Simulation summary

V3N [#182], on the lattice of Ni3N by DFT (PBEsol) => density of electronic states g(E) within roughly 0.2 eV on either side of the Fermi level 1.078 states/eV per atom
B2 rhodium aluminide [#221] by DFT-LDA => density of electronic states g(E) within roughly 0.2 eV on either side of the Fermi level 0.258 states/eV per atom, mean magnitude of the group velocity on the Fermi surface 5.852 10⁵ m/s, G_VRH 103.5 GPa, Hill-averaged Young's modulus 269.5 GPa, C11 332.1 GPa, C12 173.4 GPa
LaB6 [Pm-3m] by DFT (PBE) => density of electronic states g(E) within roughly 0.2 eV on either side of the Fermi level 0.131 states/eV per atom
NiRuSi4 [#123] by r2SCAN meta-GGA => density of electronic states g(E) within roughly 0.2 eV on either side of the Fermi level 0.345 states/eV per atom, G_VRH 52.45 GPa, Hill-averaged Young's modulus 142.7 GPa, C11 226.0 GPa, C12 117.0 GPa, C13 156.3 GPa
ordered Hf0.25Zr0.75N [#187] by DFT (PBE) => density of electronic states g(E) within roughly 0.2 eV on either side of the Fermi level 0.281 states/eV per atom
ZrWTi2Si4 [I-4m2] by DFT (PBEsol) => density of electronic states g(E) within roughly 0.2 eV on either side of the Fermi level 0.548 states/eV per atom, G_VRH 35.80 GPa, Hill-averaged Young's modulus 98.92 GPa, C11 328.3 GPa, C12 46.92 GPa, C13 40.82 GPa
ordered Ta0.5Nb0.5C [#123] by vdW-DF-cx => density of electronic states g(E) within roughly 0.2 eV on either side of the Fermi level 0.340 states/eV per atom, mean magnitude of the group velocity on the Fermi surface 8.591 10⁵ m/s
AlMo2N [#194], on the lattice of Ti2AlN by PW91 => density of electronic states g(E) within roughly 0.2 eV on either side of the Fermi level 0.848 states/eV per atom
AlB2-type NbB2 [P6/mmm], -2% uniaxial strain along [11-20] by r2SCAN meta-GGA => density of electronic states g(E) within roughly 0.2 eV on either side of the Fermi level 0.338 states/eV per atom, mean magnitude of the group velocity on the Fermi surface 8.482 10⁵ m/s, directionally averaged bare plasma frequency 8.796 eV, (ρλ)_avg over directions 5.897 10⁻¹⁶ Ω m², strain energy per atom 6.294 meV atom⁻¹, stress along the uniaxial loading direction (positive for tension) -11.07 GPa
TiAl2 [I4/mmm] by r²SCAN+SOC => density of electronic states g(E) within roughly 0.2 eV on either side of the Fermi level 0.472 states/eV per atom, mean magnitude of the group velocity on the Fermi surface 4.831 10⁵ m/s
C15 Mo2Zr, at 10 GPa by WC+SOC => density of electronic states g(E) within roughly 0.2 eV on either side of the Fermi level 0.531 states/eV per atom
diamond-cubic germanium by DFT-LDA => density of electronic states g(E) within roughly 0.2 eV on either side of the Fermi level 0.016 states/eV per atom, total energy per atom referenced to the hexagonal diamond (lonsdaleite) phase -17.05 meV atom⁻¹